{"compound": "LaAgO2", "space_group": "R-3m", "method": "r2SCANh", "theoretical energy gap [eV]": 2.84}
{"compound": "Li3Mg2CdBi3", "space_group": "Imm2", "method": "HSE", "remark": "without spin-orbit coupling", "theoretical energy gap [eV]": 0.62}
{"compound": "tetragonal scheelite bismuth orthovanadate", "space_group": "I41/a", "method": "DD-r2SCANH with spin-orbit coupling", "theoretical energy gap [eV]": 3.34}
{"compound": "PbBiAsF2", "space_group": "R3m", "method": "HSE", "remark": "without spin-orbit coupling", "theoretical energy gap [eV]": 0.16}
{"compound": "BeSiB2N4", "space_group": "I-4", "method": "HSE", "theoretical energy gap [eV]": 4.82}
{"compound": "As2SO8", "space_group": "Cc", "method": "HSE", "theoretical energy gap [eV]": 3.68}
{"compound": "Zn4In2As3I5", "space_group": "Amm2", "method": "DD-r2SCANH with spin-orbit coupling", "theoretical energy gap [eV]": 2.32}
{"compound": "Nb2CS2", "space_group": "R-3m", "method": "r²SCAN", "theoretical energy gap [eV]": 0.00, "experiment": "Nb2CS2 (MXene): band gap = 0 eV (a metal, no gap)"}